Computed values

## BiInSe<sub>3</sub> (space group R3m, #160)
vdW-DF2 results
V/N: 31.5 Å^3/atom

## Nb4CN3 (space group P-3m1)
r²SCAN+SOC results
V/N: 10.8 Å^3/atom

## ordered In<sub>0.625</sub>Al<sub>0.375</sub>As (space group R3m, #160)
r2SCAN results
V/N: 26.3 Å^3/atom

## Ti6CuTe2 (space group P-62m)
HSE06 results
V/N: 17.4 Å^3/atom